Computed values

| Compound | Symmetry | Method | Computed E_g [eV] |
|---|---|---|---|
| TiV₅W₂ | I4/mmm, no. 139 | DFT (r2SCAN) | 0.00 |